With PBEsol ΔSCF on r²SCAN+rVV10 geometries, we obtain for a surface Mo atom (bonded to H and 10 Mo, and to C and Ru of the adsorbate; 0.1 Å above the adsorbate-free surface's top heavy atom) beside intact adsorbed (2,4-dimethylpentadienyl)(ethylcyclopentadienyl)ruthenium on adsorbate-free Mo(110) (adsorbate coverage of 0.89 per nm²) (remark: its lab check passed, but had no case like this; partly dissociated, with a bond stretched by over 18%) a core-level Mo 3d5/2 binding energy (from the Fermi level, calibrated to one measured line) of 227.74 eV and a core-level Mo 3d5/2 binding-energy shift (relative to the substrate's own line) of -0.16 eV.